DFT results

ZrF3-OSi(OH)3 + HF2⁻ reaction in water (Zr–O bond breaking, Zr silicate cluster model), with 3 extra explicit water molecules and 1 M etchant, route where the new group first attaches to the metal / LC-ωPBE-D3(BJ)/SMD//B3LYP-D4 (remark: this method missed its lab check; the metal has fewer neighbors than in many solids, so may react far more easily than its film; the metal may hold too few waters; ωB97M-V's barriers on metals are below measured ones; forms with a further bridge, which can be much lower, were left out) / Gibbs free energy of activation ΔG‡ at 25 °C for the greatest climb from the reactants or any previously reached minimum: 42.8 kJ mol⁻¹ / log10 of the per-bond transition state theory rate in s⁻¹ at 25 °C in 1 M etchant: 5.3
aqueous reaction SiF2NH(SiH2NH) (ring cluster model of silicon nitride) + HF with Si–N cleavage at SiF2-NH, 1 M etchant plus 3 more explicit water molecules, associative channel, second alternative to the lowest channel identified / LC-ωPBE-D3(BJ)/SMD//B3LYP-D4 (remark: this method missed its lab check; ωB97M-V's Si-N barriers are far below those from measured etch rates) / Gibbs free energy of activation ΔG‡ at 25 °C for the greatest climb from the reactants or any previously reached minimum: 57.7 kJ mol⁻¹
aqueous Si(OH)2F-OSiH3 + HF2⁻ reaction (Si–O cleavage, SiO2 cluster model), 1 M etchant, 6 more waters treated explicitly, associative channel / ωB97M-V/C-PCM//B3LYP-D4 (remark: this method missed its lab check) / Gibbs free energy of activation ΔG‡ at 25 °C for the greatest climb from the reactants or any previously reached minimum: 42.9 kJ mol⁻¹ / log10 of the per-bond transition state theory rate in s⁻¹ at 25 °C in 1 M etchant: 5.3
the aqueous cleavage of the Si-C bond of Si(OH)2F-CH3 (a cluster model of a low-k organosilicate) by two HF, 3 further explicit waters, etchant at 1 mol/L, its parts already together, an alternative to the lowest path found, associative path / ωB97M-V/C-PCM//B3LYP-D4 (remark: this method missed its lab check) / Gibbs free energy of activation ΔG‡ at 25 °C for the greatest climb from the reactants or any previously reached minimum: 158.9 kJ mol⁻¹
Sn(OH)3-NHSn(OH)3 + H2O2 reaction (aq, Sn–N cleavage, O–O retained, cluster model of oxidized Sn nitride surface), with 3 more explicit water molecules and 1 mol dm⁻³ etchant, entering group attaches to the metal first, not the most favourable route found / ωB97M-V/C-PCM//B3LYP-D4 (remark: this method missed its lab check; rough, as a constrained structure stands in for a saddle; the metal has fewer neighbors than in many solids, so may react far more easily than its film; the metal may hold too few waters; ωB97M-V's barriers on metals are below measured ones; forms with a further bridge, which can be much lower, were left out) / Gibbs free energy of activation ΔG‡ at 25 °C for the greatest climb from the reactants or any previously reached minimum: 68.2 kJ mol⁻¹
the aqueous cleavage of the Sc-O bond of ScCl2(H2O)-OSc(OH)2(H2O) (a cluster model of Sc2O3) by acid hydrolysis with H3O⁺, 3 further explicit waters, etchant at 1 mol/L, hydrolysis / ωB97M-V/SMD//B3LYP-D4 (remark: this method missed its lab check; the metal has fewer neighbors than in many solids, so may react far more easily than its film; the metal may hold too few waters; ωB97M-V's barriers on metals are below measured ones; forms with a further bridge, which can be much lower, were left out) / Gibbs free energy of activation ΔG‡ at 25 °C for the greatest climb from the reactants or any previously reached minimum: 59.2 kJ mol⁻¹ / log10 of the per-bond transition state theory rate in s⁻¹ at 25 °C in 1 M etchant: 2.4
aqueous cleavage of the Si-O bond of Si(NH2)2(OH)-OSiH3 (a cluster model of silicon oxynitride) by HO2⁻ (keeping its O-O bond), 3 additional explicit water molecules, 1 M etchant, associative pathway, not the lowest path found / LC-ωPBE-D3(BJ)/SMD//B3LYP-D4 (remark: this method missed its lab check) / Gibbs free energy of activation ΔG‡ at 25 °C for the greatest climb from the reactants or any previously reached minimum: 66.0 kJ mol⁻¹
aqueous WO2(OH)-OWO2OH + HCl reaction (W–O cleavage, WO3 cluster model), alternative to the lowest reaction path found, bond from metal to entering group formed first, 3 extra explicit waters, c(etchant) = 1 mol/L, etchant fragments already together / ωB97M-V/C-PCM//B3LYP-D4 (remark: this method missed its lab check; the metal has fewer neighbors than in many solids, so may react far more easily than its film; the metal may hold too few waters; ωB97M-V's barriers on metals are below measured ones; forms with a further bridge, which can be much lower, were left out) / Gibbs free energy of activation ΔG‡ at 25 °C for the greatest climb from the reactants or any previously reached minimum: 69.6 kJ mol⁻¹
wet-etch step in which aqueous HF2⁻ breaks the In-O bond of In(OH)2(H2O)-OSn(OH)3 (cluster model of an IGZO- or ITO-type oxide of In, Ga, Zn or Sn), with 3 extra explicit water molecules and 1 M etchant, route where the new group first attaches to the metal / r²SCAN-D4/SMD//B3LYP-D4 (remark: this method missed its lab check; the metal has fewer neighbors than in many solids, so may react far more easily than its film; the metal may hold too few waters; ωB97M-V's barriers on metals are below measured ones; forms with a further bridge, which can be much lower, were left out) / Gibbs free energy of activation ΔG‡ at 25 °C for the greatest climb from the reactants or any previously reached minimum: 51.7 kJ mol⁻¹ / log10 of the per-bond transition state theory rate in s⁻¹ at 25 °C in 1 M etchant: 3.7
OH⁻ attack on cluster-modeled low-k organosilicate (Si(CH3)(OH)2-CH3) in water with Si-C bond rupture, 1 M etchant, 3 more waters treated explicitly, associative channel / ωB97M-V/C-PCM//B3LYP-D4 (remark: this method missed its lab check; B3LYP-D4 and ωB97M-V disagree, so the saddle may be misplaced) / Gibbs free energy of activation ΔG‡ at 25 °C for the greatest climb from the reactants or any previously reached minimum: 128.0 kJ mol⁻¹ / log10 of the per-bond transition state theory rate in s⁻¹ at 25 °C in 1 M etchant: -9.6
oxidation by aqueous HOCl of the Si–Si bond in silicon modeled as a Si(SiH3)(OH)2–SiH3 cluster, extra explicit H2O: 3, etchant: 1 mol/L, mechanism: one-step oxidation / r²SCAN-D4/SMD//B3LYP-D4 (remark: this method missed its lab check; only the oxidant's O transfer was searched, and its Cl transfer may be much faster) / Gibbs free energy of activation ΔG‡ at 25 °C for the greatest climb from the reactants or any previously reached minimum: 54.1 kJ mol⁻¹ / log10 of the per-bond transition state theory rate in s⁻¹ at 25 °C in 1 M etchant: 3.3
the aqueous cleavage of the Si-Si bond of Si(OH)3-Si(SiH3)(GeH3)2 (a cluster model of SiGe) by water, 3 further explicit waters, in pure water, associative path / LC-ωPBE-D3(BJ)/SMD//B3LYP-D4 (remark: this method missed its lab check) / Gibbs free energy of activation ΔG‡ at 25 °C for the greatest climb from the reactants or any previously reached minimum: 95.4 kJ mol⁻¹ / per-bond log10 TST rate (rate in s⁻¹) in water alone at T = 25 °C: -3.9
the aqueous cleavage of the Si-N bond of SiF3-N(SiH3)2 (a cluster model of silicon nitride) by water, no further explicit waters, etchant at 1 mol/L, an alternative to the lowest path found, associative path / PBE0-D3(BJ)/SMD//B3LYP-D4 (remark: this method missed its lab check; ωB97M-V's Si-N barriers are far below those from measured etch rates) / Gibbs free energy of activation ΔG‡ at 25 °C for the greatest climb from the reactants or any previously reached minimum: 107.6 kJ mol⁻¹
aqueous acid attack by H3O⁺ on cluster-modeled SiGe (GeH(SiH3)2-OH) with hydrolytic Ge-O bond rupture, 1 M etchant, 3 more waters treated explicitly, associative channel / r²SCAN-D4/SMD//B3LYP-D4 (remark: this method missed its lab check) / Gibbs free energy of activation ΔG‡ at 25 °C for the greatest climb from the reactants or any previously reached minimum: 28.3 kJ mol⁻¹ / log10 of the per-bond transition state theory rate in s⁻¹ at 25 °C in 1 M etchant: 7.8
hydrolytic Si–N scission mediated by aqueous H2SO4 in a Si(NHSiH3)2F-NHSiH3 cluster representing silicon nitride, reactants plus 3 explicit H2O, preformed etchant complex conc. 1 M, associative mechanism, alt. to lowest path found / PBE0-D3(BJ)/SMD//B3LYP-D4 (remark: this method missed its lab check; rough, as a constrained structure stands in for a saddle; ωB97M-V's Si-N barriers are far below those from measured etch rates) / Gibbs free energy of activation ΔG‡ at 25 °C for the greatest climb from the reactants or any previously reached minimum: 38.3 kJ mol⁻¹
Ge-Ge bond oxidation by aqueous peracetic acid (Ge cluster model Ge(OH)2F-GeH3), alternative path (not the lowest found) via multi-step oxidation, 3 extra explicit waters, 1 M etchant / ωB97M-V/SMD//B3LYP-D4 (remark: this method missed its lab check; probably too high, as this functional overestimates saddles with a long O-O bond; ωB97M-V's barriers for Ge and SiGe are far above those from measured etch rates) / Gibbs free energy of activation ΔG‡ at 25 °C for the greatest climb from the reactants or any previously reached minimum: 109.4 kJ mol⁻¹
the aqueous oxidation of the Si-Si bond of SiF3-SiH2OH (a cluster model of silicon) by H2O2, 3 further explicit waters, etchant at 1 mol/L, multistep oxidation / ωB97M-V/SMD//B3LYP-D4 (remark: this method missed its lab check) / Gibbs free energy of activation ΔG‡ at 25 °C for the greatest climb from the reactants or any previously reached minimum: 50.9 kJ mol⁻¹ / log10 of the per-bond transition state theory rate in s⁻¹ at 25 °C in 1 M etchant: 3.9 / decimal logarithm of the second-order Eyring rate coefficient per bond in dm³ mol⁻¹ s⁻¹ at 25 °C and infinite dilution: 3.9
hydrolytic Si–O bond cleavage in the tin silicate cluster SiF3-OSn(OH)3 with aqueous H3O⁺ as the acid, 3 additional explicit water molecules, 1 M etchant, associative pathway, not the lowest path found / r²SCAN-D4/SMD//B3LYP-D4 (remark: this method missed its lab check; the metal has fewer neighbors than in many solids, so may react far more easily than its film; the metal may hold too few waters; forms with a further bridge, which can be much lower, were left out) / Gibbs free energy of activation ΔG‡ at 25 °C for the greatest climb from the reactants or any previously reached minimum: 35.0 kJ mol⁻¹
the aqueous cleavage of the Si-O bond of Si(OSiH3)F2-OSiH3 (a cluster model of SiO2) by acid hydrolysis with H3O⁺, 1 further explicit water, etchant at 1 mol/L, an alternative to the lowest path found, associative path / r²SCAN-D4/SMD//B3LYP-D4 (remark: this method missed its lab check; with so few waters the barrier may be far off) / Gibbs free energy of activation ΔG‡ at 25 °C for the greatest climb from the reactants or any previously reached minimum: 110.2 kJ mol⁻¹
H3PO4-induced Hf–O bond scission in HfF3-OSi(OH)3 (a cluster representing hafnium silicate) in water, with 3 more explicit water molecules and 1 mol dm⁻³ etchant, entering group attaches to the metal first, not the most favourable route found / LC-ωPBE-D3(BJ)/SMD//B3LYP-D4 (remark: this method missed its lab check; the metal has fewer neighbors than in many solids, so may react far more easily than its film; the metal may hold too few waters; ωB97M-V's barriers on metals are below measured ones; forms with a further bridge, which can be much lower, were left out) / Gibbs free energy of activation ΔG‡ at 25 °C for the greatest climb from the reactants or any previously reached minimum: 42.0 kJ mol⁻¹
F⁻-assisted H2O2 oxidation of the Ge–H bond in GeH3-H in water, extra explicit H2O: 3, etchant: 1 M and preassociated, oxidation: single-step / ωB97M-V/C-PCM//B3LYP-D4 (remark: this method missed its lab check; probably too high, as this functional overestimates saddles with a long O-O bond; ωB97M-V's barriers for Ge and SiGe are far above those from measured etch rates) / Gibbs free energy of activation ΔG‡ at 25 °C for the greatest climb from the reactants or any previously reached minimum: 176.4 kJ mol⁻¹ / log₁₀(k_TST/s⁻¹) per bond (25 °C, [preassociated etchant] = 1 M): -18.1
aqueous oxidation of the Ge-Si bond of Ge(OH)2-Si on an edge of a ten-atom cage cut from silicon and capped with H, as on a (100) face, with Si elsewhere (a cluster model of SiGe) by HO2⁻, with 3 extra water molecules treated explicitly, 1 mol L⁻¹ etchant, oxidation via a multistep mechanism / PBE0-D3(BJ)/SMD//B3LYP-D4 (remark: this method missed its lab check; ωB97M-V's barriers for Ge and SiGe are far above those from measured etch rates) / Gibbs free energy of activation ΔG‡ at 25 °C for the greatest climb from the reactants or any previously reached minimum: 32.2 kJ mol⁻¹ / log10 of the per-bond transition state theory rate in s⁻¹ at 25 °C in 1 M etchant: 7.2
HF-induced Si–H bond breaking in the silicon model cluster SiH(SiH3)2–H in water, 1 M etchant, 4 more waters treated explicitly, associative channel / ωB97M-V/SMD//B3LYP-D4 (remark: this method missed its lab check) / Gibbs free energy of activation ΔG‡ at 25 °C for the greatest climb from the reactants or any previously reached minimum: 87.4 kJ mol⁻¹ / log10 of the per-bond transition state theory rate in s⁻¹ at 25 °C in 1 M etchant: -2.5 / decimal logarithm of the second-order Eyring rate coefficient per bond in dm³ mol⁻¹ s⁻¹ at 25 °C and infinite dilution: -2.5
aqueous cleavage of the Si-Ge bond of SiH-Ge at a corner of a ten-atom cage cut from silicon and capped with H, as on a (111) face, with Si elsewhere (a cluster model of SiGe) by HF, 3 additional explicit waters, etchant concentration 1 mol/L, direct mechanism with no adduct formation, alternative to the lowest-energy path located / PBE0-D3(BJ)/SMD//B3LYP-D4 (remark: this method missed its lab check; ωB97M-V's barriers for Ge and SiGe are far above those from measured etch rates) / Gibbs free energy of activation ΔG‡ at 25 °C for the greatest climb from the reactants or any previously reached minimum: 116.2 kJ mol⁻¹
cleavage of the Zr–O bond by aqueous F⁻ in the Zr(OH)3-OZr(OH)3 cluster model of ZrO2, with 6 more explicit water molecules and 1 mol dm⁻³ etchant, entering group attaches to the metal first, not the most favourable route found / LC-ωPBE-D3(BJ)/SMD//B3LYP-D4 (remark: this method missed its lab check; the metal has fewer neighbors than in many solids, so may react far more easily than its film; the metal may hold too few waters; ωB97M-V's barriers on metals are below measured ones; forms with a further bridge, which can be much lower, were left out) / Gibbs free energy of activation ΔG‡ at 25 °C for the greatest climb from the reactants or any previously reached minimum: 60.7 kJ mol⁻¹
the aqueous cleavage of the Ta-N bond of TaO(OH)2-NHTaO(OH)2 (a cluster model of the oxidised surface of a nitride of Ta) by H2O2 (keeping its O-O bond), 3 further explicit waters, etchant at 1 mol/L, a path on which the metal first binds the new group / LC-ωPBE-D3(BJ)/SMD//B3LYP-D4 (remark: this method missed its lab check; the metal has fewer neighbors than in many solids, so may react far more easily than its film; the metal may hold too few waters; ωB97M-V's barriers on metals are below measured ones; forms with a further bridge, which can be much lower, were left out) / Gibbs free energy of activation ΔG‡ at 25 °C for the greatest climb from the reactants or any previously reached minimum: 43.4 kJ mol⁻¹ / log10 of the per-bond transition state theory rate in s⁻¹ at 25 °C in 1 M etchant: 5.2
Si nitride Si-N bond cleavage by OH⁻ (SiF3-NHSiF3 cluster, aqueous phase), 1 M etchant, 3 more waters treated explicitly, associative channel / ωB97M-V/C-PCM//B3LYP-D4 (remark: this method missed its lab check; ωB97M-V's Si-N barriers are far below those from measured etch rates) / Gibbs free energy of activation ΔG‡ at 25 °C for the greatest climb from the reactants or any previously reached minimum: 84.6 kJ mol⁻¹ / log10 of the per-bond transition state theory rate in s⁻¹ at 25 °C in 1 M etchant: -2.0
aqueous acid attack by H3O⁺ on cluster-modeled SiGe (GeH(SiH3)2-SiH3) with hydrolytic Ge-Si bond rupture, extra explicit H2O: 3, etchant: 1 mol/L, pathway: direct, no adduct / ωB97M-V/C-PCM//B3LYP-D4 (remark: this method missed its lab check; ωB97M-V's barriers for Ge and SiGe are far above those from measured etch rates) / Gibbs free energy of activation ΔG‡ at 25 °C for the greatest climb from the reactants or any previously reached minimum: 207.9 kJ mol⁻¹ / log10 of the per-bond transition state theory rate in s⁻¹ at 25 °C in 1 M etchant: -23.6
cleavage of the Mo–O bond by aqueous F⁻ in the MoO2(OH)-OMoO2OH cluster model of MoO3, with 6 extra explicit water molecules and 1 M etchant, route where the new group first attaches to the metal / ωB97M-V/C-PCM//B3LYP-D4 (remark: this method missed its lab check; rough, as its top isn't a saddle; the metal has fewer neighbors than in many solids, so may react far more easily than its film; the metal may hold too few waters; ωB97M-V's barriers on metals are below measured ones; forms with a further bridge, which can be much lower, were left out) / Gibbs free energy of activation ΔG‡ at 25 °C for the greatest climb from the reactants or any previously reached minimum: 58.3 kJ mol⁻¹ / log10 of the per-bond transition state theory rate in s⁻¹ at 25 °C in 1 M etchant: 2.6
aqueous SiF3-OSi(OH)3 + HF reaction (Si–O cleavage, SiO2 cluster model), 1 M etchant, 6 more waters treated explicitly, associative channel / LC-ωPBE-D3(BJ)/SMD//B3LYP-D4 (remark: this method missed its lab check) / Gibbs free energy of activation ΔG‡ at 25 °C for the greatest climb from the reactants or any previously reached minimum: 29.7 kJ mol⁻¹ / log10 of the per-bond transition state theory rate in s⁻¹ at 25 °C in 1 M etchant: 7.6
Si–N bond cleavage by F⁻ in the silicon nitride cluster model SiF3-NHSiH3 in aqueous solution, 6 additional explicit water molecules, 1 M etchant, associative pathway, not the lowest path found / ωB97M-V/C-PCM//B3LYP-D4 (remark: this method missed its lab check; ωB97M-V's Si-N barriers are far below those from measured etch rates) / Gibbs free energy of activation ΔG‡ at 25 °C for the greatest climb from the reactants or any previously reached minimum: 27.9 kJ mol⁻¹
water attack on Si(OH)3-OH with Si–O bond rupture under aqueous conditions, neat H₂O, 4 added explicit H₂O, associative route other than the lowest-lying one located / r²SCAN-D4/SMD//B3LYP-D4 (remark: this method missed its lab check) / Gibbs free energy of activation ΔG‡ at 25 °C for the greatest climb from the reactants or any previously reached minimum: 72.8 kJ mol⁻¹